{"formula": "PbSnO2", "sg": "P4/nmm", "case": "nanosheet, 4 layers thick", "xc": "revPBE+D3(BJ)", "electron affinity [eV]": 3.92}
{"formula": "zinc blende gallium antimonide", "case": "(110) slab, d_slab = 6.6 Å", "xc": "r²SCAN+D4", "electron affinity [eV]": 4.56, "measured": "electron affinity = 4.06 eV (single crystal, (110) face, photoelectric threshold minus gap)"}
{"formula": "marcasite-type osmium diphosphide", "case": "(010) slab, d_slab = 14.7 Å", "xc": "DFT-r2SCAN", "electron affinity [eV]": 4.84}
{"formula": "GaAl4As5", "sg": "R3m", "case": "(11-20) surface, 4.1 Å film", "xc": "DFT-PBE", "electron affinity [eV]": 3.69}
{"formula": "WSeTe", "case": "nanosheet, in-plane strain εxx = εyy = +1.2%", "xc": "DFT (LDA)", "remark": "doubtful", "electron affinity [eV]": 4.45}
{"formula": "BAs", "sg": "P63/mmc", "case": "sheet, 1 layer", "xc": "DFT-HSE06", "electron affinity [eV]": 4.02}
{"formula": "Ca4PAsI2", "sg": "C2/m", "case": "(010) slab, d_slab = 10.9 Å", "xc": "DFT (LDA)", "electron affinity [eV]": 2.38}
{"formula": "BiSbTe3", "case": "sheet", "xc": "DFT-PBE", "electron affinity [eV]": 4.48}
{"formula": "monoclinic Ga2S3", "sg": "Cc", "case": "(010) surface, 6.6 Å film", "xc": "DFT-PBE", "electron affinity [eV]": 4.14}
{"formula": "CdZnSSe", "sg": "R3m", "case": "(11-20) surface, 10.0 Å film", "xc": "DFT-PBEsol", "electron affinity [eV]": 4.15}
{"formula": "tetragonal strontium titanate", "sg": "I4/mcm", "case": "(100) slab, d_slab = 10.9 Å", "xc": "DFT-PBE", "electron affinity [eV]": 3.79, "measured": "SrTiO3 (Pm-3m): electron affinity = 3.9 eV"}
{"formula": "GaAl2As3", "case": "thin film exposing the (010) face, roughly 12 Å in thickness, a {110} face of the cubic parent, outermost arsenic substituted with phosphorus", "xc": "MS2", "electron affinity [eV]": 4.15}
{"formula": "sodium thiophosphate", "case": "thin film exposing the (001) face, approximately 14 Å thick, indexed in the ordered unit cell, with Te on the outermost S sites", "xc": "DFT-PBE", "electron affinity [eV]": 3.86}
{"formula": "cubic aluminum nitride", "sg": "F-43m", "case": "(110) slab, d_slab = 18.6 Å", "xc": "DFT-r2SCAN", "electron affinity [eV]": 2.50, "measured": "AlN (wurtzite, P63mc): electron affinity = 1.9 eV (298 K)"}
{"formula": "ordered Mg0.5Zn0.5O", "case": "thin film exposing the (110) face, roughly 8 Å in thickness, a {100} face of the cubic parent, outermost zinc substituted with germanium", "xc": "DFT-PBEsol", "electron affinity [eV]": 2.43}
{"formula": "TaSiC2", "sg": "R3m", "case": "(11-20) slab, d_slab = 6.4 Å", "xc": "DFT-PBEsol", "electron affinity [eV]": 4.15}